First-principles data

Compound  Symmetry  System  Method  Remark  Ionisation energy [eV]
GaCuSTe  R3m, no. 160  (11-20) surface plane, 4.0 Å film  DFT-PBEsol  -  5.42
InSbSe3  R3m, no. 160  ultrathin sheet, 2 layers  DFT-HSE06  doubtful  5.06